Calculated properties

r2SCAN ΔSCF on r2SCAN+rVV10 geometries predicts that a surface Zn atom (bonded to 3 O, and to Si of the adsorbate; 0.3 Å above the adsorbate-free surface's top heavy atom) beside the adsorbed product of the step SiCl3* → SiCl2* + Cl* (earlier: Si2Cl6 dissociates at its bond to SiCl3; SiCl3 = trichlorosilyl) on bare wurtzite ZnO(10-10) (coverage 0.75 per nm²) (remark: its lab check passed, but had no case like this; the product may have lower forms) has a XPS chemical shift of Zn 2p3/2 from the substrate component of 0.50 eV, a Zn 2p3/2 CLS in the initial-state approximation, relative to the substrate peak of 0.86 eV and a ΔBE_final(Zn 2p3/2) vs. substrate peak of -0.36 eV.